We ran PBEsol ΔSCF on HSE06 geometries on a Ge atom (bonded to 2 Si at 2.42 Å and 1 Ge at 2.52 Å; 2.1 Å from the defect's centre; 0.8 Å into the Si0.5Ge0.5 from the interface) at a Ge vacancy (charge -1; spin moment 1 μB; 2.1 Å into the Si0.5Ge0.5 from the interface) in a stack of fully strained Si₀.₅Ge₀.₅ on Si(001) (remark: atoms' shifts narrowly missed their lab check; one small model of the interface) and found that its initial-state part of the Ge 2p shift (relative to the same atom without the defect) is -0.55 eV and its final-state (screening) part of the Ge 2p shift (relative to the same atom without the defect) is -0.20 eV.